Calculated properties

rev-vdW-DF2 gives a single Ru_Si defect 0.4 Å beneath the Si-terminated ZrSi2(021) surface (axes c < a < b, Ru relaxes off the site) a Ru–Zr nearest-neighbour distance of 2.90 angstrom.